DFT results

Within B3LYP-D4/C-PCM with 12 explicit outer waters, aqueous [InCl4(H2O)2]⁻ (octahedral, singlet) is found to have an average indium–chlorine bond length of 2.538 angstrom, a mean In–O(water) bond distance of 2.259 angstrom, a number of H-bonds donated to outer-shell waters of 4 and a number of hydrogen bonds donated to the solute by outer-shell water molecules of 8.